Task: estimate the r²SCAN result for Ca2As5P (Cm).
Answer: density 4.395 g/cm³, mean distance to the nearest neighbour 2.525 Å, lattice constant a 9.048 Å, lattice constant b 7.566 Å, lattice constant c 5.808 Å and β of the conventional cell 112.6 °

Q: What does GGA-PBE give for Sn3PbS4 (Pm-3m, No. 221)?
A: The density is 5.619 g/cm³, the mean distance to the nearest neighbour is 2.945 Å, the lattice constant a is 5.890 Å, the mean distance from Pb to its 6 nearest neighbours is 2.945 Å and the mean distance from Sn to its 6 nearest neighbours is 2.945 Å.

Q: What does GGA-PBE give for LaScYSbO6 (R3, No. 146)?
A: The density is 5.427 g/cm³, the mean distance to the nearest neighbour is 2.207 Å, the lattice constant a is 5.891 Å, the lattice constant c is 14.98 Å, the mean distance from Y to its 6 nearest neighbours is 2.307 Å and the mean distance from Sb to its 6 nearest neighbours is 2.330 Å.

Q: What does GGA-PBE give for Ba2Se3S (P1, No. 1)?
A: The density is 4.558 g/cm³, the mean distance to the nearest neighbour is 2.661 Å, the lattice constant a is 4.951 Å, the lattice constant b is 5.407 Å, the lattice constant c is 8.621 Å and the mean distance from S to its nearest neighbour is 2.289 Å.